HISS predicts that Co6Cu2IrRu6 (No. 8) (-1.6% uniaxial strain along [001]) (remark: not the ground state) has a D(E) averaged from about 0.4 eV below to about 0.4 eV above E_F of 0.406 states/eV per atom, a spin polarization near the Fermi level of -25.90 % and a largest on-site spin moment of 2.426 Bohr magnetons.